First-principles data

| compound | symmetry | case | theory | result |
|---|---|---|---|---|
| cadmium beryllium selenide CdBe₃Se₄ | Pmn2₁ | arsenic on the selenium site (As_Se) | the study of a defect (r2SCAN+rVV10, against HSE06's band edges, with one trapped carrier's self-interaction removed) | defect's formation energy in mid-gap, under the growth that favours it 0.40 eV |
| francium oxide Fr₂O | R-3m | - | r2SCAN with spin-orbit coupling | spin splitting at the valence edge in r2SCAN 0.000 meV; linear coefficient of the valence edge's spin splitting in r2SCAN 0.00 eV Å; share of Rashba's pattern in the valence edge's spins in r2SCAN 0.00 %; spin splitting at the conduction edge in r2SCAN 0.000 meV; linear coefficient of the conduction edge's spin splitting in r2SCAN 0.00 eV Å |
| La2Si3 | Imm2 | - | r²SCAN | bulk modulus 70 GPa |
| Cu₂InAlSe₂S₂ | P1 | (100) face | r²SCAN | surface energy 0.47 J/m2 |
| CsSc3O5 | Cmcm | - | r²SCAN | magnetic moment 0.00 μB/atom |
| Hf₆(CN₂)C₂N₃ | P-3m1 | (01-12) face | r²SCAN | surface energy 1.90 J/m2 |
| chalcopyrite CdSnP₂ | I-42d | - | the study of doping limits (r2SCAN+rVV10, against HSE06's band edges) | n-type doping limit below the conduction-band bottom -0.28 eV; p-type doping limit above the valence-band top 0.13 eV |
| CuGaTeSe | I2₁2₁2₁ | (310) face | r2SCAN+rVV10 | surface energy 0.52 J/m2 |
| MnAl4Cr3O12 | P-1 | - | r2SCAN+U | formation energy -2.81 eV/atom |
| magnesium gold niobium oxide Mg₂Au₃NbO₆ | C2/m | - | HSE | computed least direct gap 1.72 eV; computed band gap with spin-orbit coupling 1.43 eV; density 8.89 g/cm³; energy above competing phases 54 meV/atom |
| Li4MgPd4Cu | Cmmm | - | GGA-PBEsol | shear modulus 31 GPa; Young's modulus 79 GPa |
| bismuth molybdenum oxide Bi₁₂MoO₂₀ | I23 | - | GGA-PBEsol | shear modulus 25 GPa; Young's modulus 63 GPa |
| calcium cadmium oxide Ca₃CdO₄ | I4/mmm | - | HSE | least vertical distance from the electrons' band to the next, near its edge, in HSE06, up to 5 eV 2.09 eV |
| Cu6Cd6Al5GeS18 | P1 | - | r2SCANh | volume 20.6 Å³/atom |
| zirconium ruthenium boride ZrRuB | Pmma | - | r²SCAN | magnetic moment 0.00 μB/atom |
| intermetallic NaAuIn₃Pb | Cmcm | interstitial hydrogen (Hᵢ) | r²SCAN | binding energy of one added H atom -0.73 eV; volume that one added H atom takes up 10.1 Å³; change of the cell's net moment with one H atom added 0.00 μB |